1. amorphous InGaZnO4 (cooled at 3 K/ps), O atom (bonded to 3 In and 1 Ga at 1.81 to 2.49 Å), defect-free, quenched sample 1: LAK on r2SCAN geometries (remark: such values missed their lab check; a learned potential made the glass; the sign means little, as η is near 1) ¹⁷O NMR quadrupolar coupling parameter C_Q 2.88 MHz
2. an isolated pair of neutral Cu and Sr atoms, lowest electronic state found, head-on collision, by centre-of-mass energy: scalar-relativistic ωB97M-V (remark: not checked against measurements) r_min at 1 eV 2.038 Å, r_min at 3 eV 1.845 Å, r_min at 10 eV 1.564 Å, r_min at 30 eV 1.303 Å, r_min at 100 eV 1.030 Å, r_min at 300 eV 0.807 Å
3. P42/mnm SnO₂ with [Bi_Sn] = 1.1×10²¹ cm⁻³ (4.17% of Sn sites), periodic array of neutral dopants, at the undoped r2SCAN lattice, site symmetry mmm: r²SCAN (remark: not checked against measurements) average Bi nearest-neighbor distance 2.172 Å, shortest Bi nearest-neighbor distance 2.153 Å, longest first-neighbour distance around the bismuth atom 2.182 Å, deviation of the bismuth position from the ideal site 0.00 Å, magnetic moment per dopant atom 0.93 Bohr magnetons, mean radius R_1 of the replaced atom's first coordination shell in the dopant-free host 2.064 Å
4. diamond cubic elemental silicon [Fd3̄m, no. 227], nearest-neighbor Ge_{Si}–Feᵢ pair, charge +1, spin 3/2, about Cs symmetry, nucleus: Ge with 4 Si at 2.39 to 2.43 Å and 1 Fe at 2.83 Å, part of the defect, 2.83 Å from the atom with the most spin: r2SCAN on HSE06 geometries (remark: the isotropic part lacks core polarization) isotropic ⁷³Ge hyperfine constant -2.53 MHz, ⁷³Ge axial hyperfine parameter b (defined by A∥ = a + 2b) 0.30 MHz
5. CCC* → C2* + C* on Si-terminated NiSi₂(111): optB88-vdW//rev-vdW-DF2 (remark: the same calculation in rev-vdW-DF2 missed its lab check; the surface itself rearranges) energy barrier for the surface reaction from the adsorbed initial state 1.68 eV
6. 1T-PtS₂ monolayer, free-standing, with one top-side S point vacancy and one Al atom: RPBE on r2SCAN+rVV10 geometries (remark: the same calculation in r2SCAN+rVV10 missed its lab check; a lower state that displaces an atom of the sheet isn't counted) maximum binding energy over all sites, relative to the free atom (positive = bound) 3.01 eV, energy change from an adatom on the pristine sheet to the most stable site -1.73 eV
7. amorphous In-Ga-Zn-O (In:Ga:Zn = 1:1:4), Zn atom (bonded to 4 O; 3.75 Å from the defect) at interstitial H (charge -1; as H on metal; nearest metals Zn at 1.7 Å, In at 1.9 Å, Zn at 2.5 Å, In at 2.9 Å and Zn at 3.2 Å): LAK on r2SCAN geometries (remark: such values missed their lab check; a learned potential made the glass; usually not the lowest form at this charge) ⁶⁷Zn NQCC (C_Q) 11.8 MHz
8. gaseous CClBr3, name: tribromochloromethane: ωB97M-V without VV10//ωB97X-D3(BJ) μ_tot 0.12 D, mean electronic polarisability at zero frequency 13.6 Å3